Simulation summary

Formula	Symmetry	Method	Calculated band gap [eV]
Sn4SeS5	C2/m	hybrid DFT (HSE06)	0.00